First-principles data

formula & system & theory & remark & transition level above valence band of 4H-SiC (-1/-2) [eV] \\
\hline
interstitial C near the interface of SiO$_2$ with the polar 4H-SiC faces, (0001) and (000-1) & 0.7 Å into the 4H-SiC from interface 2, the C face, (000-1), of 4H-SiC against SiO2, bonded to 1 C + 3 Si at charge +2, bonded to 1 C + 1 H + 2 Si at charge -2 & TASK & one site in one model; one charge is only metastable; the defect moves or rebonds away from this site; its depth differs with its charge; the same calculation in HSE06 missed its lab check & 3.37 \\